1. α-cristobalite SiO2(101) with 2.4 OSiMe3 and 2.4 OH per nm², N atom (in N2O; bonded to N, and to C of the surface; accepting an H bond from O) of reacted N2O (turned into CH3N2O (with CH3 from the slab, on Si)), coverage 0.61 per nm²: PBEsol ΔSCF on r2SCAN+rVV10 geometries (remark: not checked against measurements; one of several forms of this termination; other products may be lower; less sure, as electrons probably drifted into a level that the hole pulls down) BE(N 1s) − BE(N 1s, N bonded to N in N2O gas) -3.31 eV
2. NH2/NH-terminated β-Si3N4(0001) with 6.0 NH2 nm⁻² and 6.0 NH nm⁻², N atom (in C6H23HfN6Ti; bonded to 2 H, Hf and Ti) of the adsorbed product of the step Hf-N-H* + Ti(NMe2)4 → Hf-N-Ti(NMe2)3* + HNMe2 (earlier: HfCl4 binds at N-H and loses Cl as HCl, then NH3 replaces the grafted group's Cl with NH2, releasing HCl (three times)), adsorption density 0.67 nm⁻²: HSE06 ΔSCF on r2SCAN+rVV10 geometries (remark: not checked against measurements; the product may have lower forms) N 1s XPS peak shift in binding energy, referenced to N with 3 bonded H neighbours in NH3 vapour -4.41 eV
3. amorphous HfO2 surface with OH at an areal density of 6.7 nm⁻², N atom (bonded to 2 H and N; accepting an H bond from O, donating an H bond to O) of intact adsorbed N2H4, adsorption density 0.84 nm⁻²: r2SCAN ΔSCF on r2SCAN+rVV10 geometries (remark: not checked against measurements; one small patch, and a learned potential made the glass) ΔE_B(N 1s) relative to N coordinated by 2 H and one N in N2H4 gas -0.53 eV, N 1s chemical shift in the initial-state approximation, referenced to nitrogen bonded to 2 H and one N in the free N2H4 molecule 1.22 eV, final-state contribution to the N 1s core-level shift relative to N bonded to 2 H and N in gas-phase N2H4 -1.75 eV
4. wurtzite AlN, phosphorus replacing aluminum, charge 0, atom: N with 1 P at 1.78 Å and 3 Al at 1.91 to 1.97 Å, 1.8 Å from the defect: HSE06 ΔSCF on r2SCAN geometries (remark: such values missed their lab check) N 1s core-level shift relative to the perfect crystal 0.94 eV
5. (111)-oriented TiN with O on every N site of the next growth layer and H attached to one of every three such O atoms, N atom (in H5N2, which has no bond to the surface; bonded to 2 H and N; donating an H bond to O) of reacted N2H4 (turned into H5N2 (with H from the slab, with no bond to the surface)), adsorption density 1.08 nm⁻²: PBEsol ΔSCF on r2SCAN+rVV10 geometries (remark: not checked against measurements; an idealized termination; other products may be lower; the hole is probably overscreened in this small cell; a charge-transfer final state, so the main line may lie higher) N 1s core-level shift relative to N bonded to 2 H and one N in gas-phase N2H4 after adding the work function of the adsorbate-free surface -1.13 eV
6. Si-I, nitrogen interstitial defect adjacent to arsenic at a substitutional site, charge 0, atom: N with 3 Si at 1.71 to 1.80 Å, part of the defect: r2SCAN ΔSCF (remark: such values missed their lab check; one k-point can split like atoms by about 0.3 eV) N 1s core-level binding energy shift relative to substitutional N on the Si site in charge state -1 -0.60 eV, initial-state contribution to the N 1s core-level shift relative to substitutional N on the Si site in charge state -1 -0.82 eV, final-state screening term in ΔE_B(N 1s) relative to N_Si(q = -1) 0.22 eV
7. Ru(0001)-(2×2) with 0.25 ML of O in hcp sites, N atom (bonded to 2 H and C, and to Ru of the surface; donating an H bond to O) of intact adsorbed aniline, adsorption density 0.99 nm⁻²: r2SCAN ΔSCF on r2SCAN+rVV10 geometries (remark: not checked against measurements) core-level N 1s binding-energy shift (relative to N bonded to 2 H and C in gaseous aniline, after adding the adsorbate-free surface's work function) -0.13 eV, initial-state part of the N 1s shift (relative to N bonded to 2 H and C in gaseous aniline, after adding the adsorbate-free surface's work function) 2.43 eV, final-state (screening) part of the N 1s shift (relative to N bonded to 2 H and C in gaseous aniline, after adding the adsorbate-free surface's work function) -2.56 eV